When CaCuAl (P4/nmm) is calculated with PBEsol, the lowest optical phonon at the zone centre (negative if imaginary) is 121.0 cm⁻¹, the resistivity from phonons at 300 K (in the basal plane) is 7.539 μΩ cm, the resistivity from phonons at 300 K (along c) is 35.66 μΩ cm, the electron-phonon coupling constant λ is 0.282 and the electrons' mean free path at 300 K is 11.77 nm.